Computed values

one H2 molecule on free-standing monolayer h-BN with a divacancy | r2SCAN+rVV10 (remark: r2SCAN+rVV10 missed its lab check on the few such cases measured; bonds of the sheet break open; one such state, which may not be the lowest) | energy relative to the free gas (dissociated and chemisorbed): -4.22 eV
one H2O molecule on free-standing graphene with a six-atom hole (one ring) whose 6 rim atoms are replaced by N | rev-vdW-DF2 on r2SCAN+rVV10 geometries (remark: r2SCAN+rVV10 missed its lab check on the few such cases measured; partly strain, at r2SCAN+rVV10's lattice constant; only a gas that has settled in a well meets a barrier) | ΔE (free gas → permeation TS): -0.067 eV
single Ne atom on freestanding pristine 1L h-BN | rev-vdW-DF2 on r2SCAN+rVV10 geometries (remark: r2SCAN+rVV10 missed its lab check on the few such cases measured; bonds of the sheet break open; partly strain, at r2SCAN+rVV10's lattice constant) | ΔE (free gas → permeation TS): 11.64 eV | penetration barrier relative to the physisorption minimum: 11.67 eV
one He atom on free-standing graphene with a Stone-Wales defect | r2SCAN+rVV10 (remark: r2SCAN+rVV10 missed its lab check on the few such cases measured) | ΔE (free gas → permeation TS): 5.45 eV | E<sub>ads</sub> (physisorption, negative = bound): -0.017 eV | penetration barrier relative to the physisorption minimum: 5.47 eV
one Ne atom on free-standing graphene with a ten-atom hole (two fused rings) whose 8 rim atoms each carry one H | rev-vdW-DF2 on r2SCAN+rVV10 geometries (remark: r2SCAN+rVV10 missed its lab check on the few such cases measured; partly strain, at r2SCAN+rVV10's lattice constant) | ΔE (free gas → permeation TS): 0.049 eV | penetration barrier relative to the physisorption minimum: 0.092 eV
one Xe atom on free-standing monolayer h-BN with a four-atom hole (one N and its three neighbours) whose 6 rim atoms are replaced by O | RPBE-D3(0) on r2SCAN+rVV10 geometries (remark: r2SCAN+rVV10 missed its lab check on the few such cases measured; partly strain, at r2SCAN+rVV10's lattice constant) | ΔE (free gas → permeation TS): 3.35 eV | penetration barrier relative to the physisorption minimum: 3.50 eV
one H2 molecule on free-standing monolayer 1H-MoS2 with two S vacancies, one in each face and as close as they can be | HSE06-D3(BJ) on r2SCAN+rVV10 geometries (remark: r2SCAN+rVV10 missed its lab check on the few such cases measured; one such state, which may not be the lowest) | energy relative to the free gas (dissociated and chemisorbed): -1.10 eV
single He atom on free-standing single-layer 1H-WS<sub>2</sub> with a monovacancy in the upper S plane | HSE06-D3(BJ) on r2SCAN+rVV10 geometries (remark: r2SCAN+rVV10 missed its lab check on the few such cases measured; partly strain, at r2SCAN+rVV10's lattice constant) | ΔE (free gas → permeation TS): 5.80 eV | barrier to pass through the sheet from its physisorption well on the upper side: 5.82 eV
one Ar atom on free-standing monolayer h-BN with a ten-atom hole (two fused rings) whose 8 rim atoms each carry one H, the relaxed defect's two sides differ, and one is called the upper | rev-vdW-DF2 on r2SCAN+rVV10 geometries (remark: r2SCAN+rVV10 missed its lab check on the few such cases measured; partly strain, at r2SCAN+rVV10's lattice constant) | ΔE (free gas → permeation TS): 0.175 eV | barrier to pass through the sheet from its physisorption well on the upper side: 0.27 eV